DFT (r2SCAN) predicts that As on Ga's site in wurtzite GaN in P63mc (charge +2, atom: Ga with 4 N at 1.92 to 2.04 Å, 3.2 Å from the defect) has a Bader charge of Ga (ground state) of 1.62 e and a change in the Bader charge of Ga (from the perfect crystal) of 0.01 e.
DFT (r2SCAN) predicts that an arsenic dopant on a gallium site (AsGa) in beta-gallium oxide in C2/m, no. 12 (defect charge 0, Ga site with CN = 6, host d(Ga–O) = 1.94–2.07 Å) has a Bader charge of Ga (mean over 4 atoms 3.3 Å from the defect's centre) of 1.91 e and a Bader charge of O (one atom 3.3 Å from the defect's centre) of -1.29 e.
DFT (r2SCAN) predicts that an arsenic-on-gallium antisite complexed with hydrogen in an interstitial position (As_{Ga}–H_{i}) in zincblende gallium arsenide in F-43m, no. 216 (q = +1) has a Bader charge of Ga (mean over 3 atoms 4.8 Å from the defect's centre) of 0.67 e.
r²SCAN on r²SCAN+rVV10 geometries predicts that a surface Ga atom (bonded to 4 O, and to N of the adsorbate; 2.3 Å below the adsorbate-free surface's top heavy atom) beside intact adsorbed NH3 on am-InGaZnO4 with a surface OH concentration of 6.9 per nm² (coverage = 0.86/nm2) (remark: one small patch, and a learned potential made the glass; the surface is metastable, as it has a lower form) has a Bader charge of Ga (ground state) of 1.92 e and a Bader charge of Ga (with the core hole, counting its charge) of 2.30 e.